{"formula": "Si2GeSn", "sg": "Cm, #8", "xc": "HSE", "theoretical Eg [eV]": 0.0}
{"formula": "RbBrF6", "sg": "R-3m, #166", "xc": "r²SCAN", "V/N [A^3/atom]": 16}